Formula & Symmetry & System & Theory & Remark & Result \\
\hline
BaTi$_{4}$S$_{8}$ & R$\bar{3}$m & neutral $\mathrm{O_{i}}$, 26-atom cell & r2SCAN & - & maximum host-atom displacement Δr$_{max}$ 0.205 angstrom \\
YHf$_{5}$N$_{6}$ (010) & C2/m & 14.5 Å film & HSE06 & - & electron work function 3.49 eV \\
In2Ga3P2Sb3 & Cm & (010) surface, 6.4 Å film & HISS+SOC & - & EA 4.48 eV \\
Ga$_{3}$NPAs & Cm & $\mathrm{S_{As}}$ (site 1 of 2), 1 in 6 & r²SCAN+D3(BJ) & - & substitution energy E$_{sub}$ -0.34 eV \\
TaWSSe$_{3}$ & P$\bar{3}$m1 & neutral $\mathrm{Cu_{i}}$, 36-atom cell & rVV10 & - & DOS within ~0.4 eV of E$_{F}$ 0.418 states/eV per atom \\
ScRhCuSi$_{2}$ & I$\bar{4}$m2 & - & HISS & - & DOS within ~0.2 eV of E$_{F}$ 0.470 states/eV per atom \\
Sc$_{3}$MnAl$_{3}$Si$_{2}$ & P$\bar{6}$2m & - & PBEsol & not the ground state & magnetization M 0.14 μB per atom \\
ZrAuGa & - & film with its surfaces parallel to the (11$\bar{2}$0) planes, about 9 Å thick, with Cu for the outermost Au & SOGGA & - & theoretical E$_{g}$ 0.00 eV \\
SrTeH$_{2}$F$_{4}$ & P$\bar{1}$ & - & PBEsol & - & atomic volume 21.7 A^3/atom \\
Mg2ScZn & P4mm & neutral Zn-on-Mg antisite (12-fold site), 32-atom cell, from the pure elements & SevenNet-0 (machine-learned potential) & doubtful: it relaxed to a cell whose proportions differ from the given one's by over 8% & E$_{form}$ -0.25 eV \\
ScRh$_{6}$Ga$_{5}$ (010) & Cmmm & 6.4 Å film & r2SCAN & - & γ$_{surf}$ 1.62 J m-2 \\
CdSnO3 & R-3c & - & HSE06 & - & E$_{f}$ -1.46 eV/atom \\